Crystal; Space group; System; Method; Remark; Result
VHf2Se4S2; C2/m; -; PET-OMat-S (machine-learned potential); doubtful: it includes the strain energy of another functional's geometry; ΔE_mix vs. P-31m VHf2Se6 and P-31m VHf2S6 -0.616 meV/atom
Cs4IrSO3; Cm; -; PBEsol; -; "mean nearest-neighbour distance of O 1.851 Å; mean nearest-neighbour distance of S 2.546 Å"
WC-type tantalum mononitride; -; N-site H, 12.5% H doping; PBEsol; -; density of electronic states g(E) within roughly 0.4 eV on either side of the Fermi level 0.337 states/eV per atom
BaIrGaO6; P312; (11-20)-oriented surface, film thickness 5.2 Å; PBEsol; -; calculated band gap 0.9 eV
GaAl5As4Sb2; P3m1; neutral Sb vacancy (site 1 of 2), 48-atom host supercell, chemical potentials taken from the elemental phases; PBEsol; doubtful; E_f 2.7 eV
TlI-type thallium(I) bromide; -; neutral Br vacancy, 24-atom simulation cell, Br-rich chemical potentials; rev-vdW-DF2; -; E_f 3.1 eV
Fe13CoIr2; P4/mmm; -; PBEsol; -; "density of electronic states g(E) within roughly 0.4 eV on either side of the Fermi level 0.881 states/eV per atom; DOS spin polarization near E_F 8.58 %; Hill shear modulus 96.90 GPa; E_VRH 251.0 GPa; single-crystal elastic constant C11 293.5 GPa; single-crystal elastic constant C12 165.4 GPa"
Ca2Cu2Ga; C2/c; -; PBEsol; -; V/N 20 Å³ per atom
PtAgF6; R-3; F-site S, on 1 of 24 sublattice sites; PBEsol; -; density of electronic states g(E) within roughly 0.4 eV on either side of the Fermi level 0.645 states/eV per atom
TaNbWMo; Cmmm; -; PBEsol; -; calculated band gap 0.0 eV
Sc3InGaN5; R3m; In-site Ge, on 1 of 4 sublattice sites; LDA; doubtful: it includes the strain energy of another functional's geometry; substitution energy E_sub -0.1 eV
Sr2Fe2OS2F2; I4/mmm; neutral O interstitial, 36-atom simulation cell; PBEsol; -; largest host-atom relaxation distance 0.495 Å
Sr2AgGa; Amm2; (010) surface, 4.5 Å film; r2SCAN; -; work function Φ 2.2 eV
LaAu4Ag2; I4/mmm; -; HSE06; -; ΔH_f -0.4 eV per atom
Ba2TlNbO6; C2/m; P substituting for O (4-fold site), 1 in 24; r2SCAN; -; "lattice parameter a 10.43 Å; lattice constant b 6.069 Å; cell length c 6.006 Å; average distance from the dopant site to its nearest neighbor 2.353 Å; lattice volume change on a per-atom basis 3.881 %"
Nb2Mo2C3; C2/m; Nb-site Hf, on 1 of 8 sublattice sites; AM05; doubtful: it includes the strain energy of another functional's geometry; substitution energy E_sub -1.0 eV
La3PdZn; C2/m; -; HSE06; doubtful: it includes the strain energy of another functional's geometry; ΔH_f -0.5 eV per atom
CaMgIn; Pnma; -; PBEsol; -; density of electronic states g(E) within roughly 0.4 eV on either side of the Fermi level 0.615 states/eV per atom
Ni4AgIn; F-43m; neutral Ag on the In site, 24-atom host supercell, chemical potentials taken from the elemental phases; r2SCAN; doubtful; E_f 0.7 eV
Zr4Rh4In3Ga; Imm2; -; PBEsol; -; "speed of sound (longitudinal, polycrystalline) 4.558 km/s; transverse elastic wave velocity in the polycrystal 1.954 km/s; elastic-constant Debye temperature T_D 251.9 K"
Nb6AgHg3; Amm2; -; LDA; doubtful: it includes the strain energy of another functional's geometry; ΔH_f 0.1 eV per atom
Sr3Au4Cu2; C2/m; -; PET-OMat-S (machine-learned potential); -; lowest optical-branch frequency at the BZ center (negative for an imaginary mode) 40.25 cm^-1
Zr3NiSi3; C2/m; Ge substituting for Si (next to 1 Ni, 1 Si and 7 Zr), 16.7% Ge; HSE06; -; density of electronic states g(E) within roughly 0.4 eV on either side of the Fermi level 0.353 states/eV per atom
MgPt2Ga; P63/mmc; neutral Mg on the Ga site, 32-atom simulation cell; OFR2; -; density of electronic states g(E) within roughly 0.4 eV on either side of the Fermi level 0.389 states/eV per atom
La4Zn3Bi8; Fmm2; neutral Zn-on-Bi antisite (site 2 of 3), 30-atom cell, from the pure elements; PBEsol; doubtful; E_f 1.4 eV
Fe4Al3; -; (001)-cut slab, t_film ≈ 10 Å, surface ∥ parent {100}_cubic, outermost Al → Si; HSE06; -; "density of electronic states g(E) within roughly 0.2 eV on either side of the Fermi level 0.233 states/eV per atom; DOS spin polarization near E_F 34.76 %; maximum site-projected spin moment 2.877 Bohr magnetons"
Pd2MnTe4; I41/amd; Te-site Sb, on 1 of 16 sublattice sites; HSE06; doubtful; substitution energy E_sub 0.1 eV
Sc2Co2Si; C2/m; neutral Sc vacancy, 35-atom cell; PBEsol; -; density of electronic states g(E) within roughly 0.4 eV on either side of the Fermi level 0.906 states/eV per atom
VRuIr6; P4/mmm; -; r2SCAN; -; density of electronic states g(E) within roughly 0.4 eV on either side of the Fermi level 0.870 states/eV per atom
PdAl3; Pnma; -; BEEF-vdW; -; density of electronic states g(E) within roughly 0.4 eV on either side of the Fermi level 0.255 states/eV per atom
ZrPt7Si2; I4/mmm; (100) surface, 4.0 Å film; HSE06; -; work function Φ 4.9 eV
Sc5Te3; P63/mcm; Sc-site Zr (8-fold site), 10% Zr doping; SOGGA; -; density of electronic states g(E) within roughly 0.4 eV on either side of the Fermi level 0.808 states/eV per atom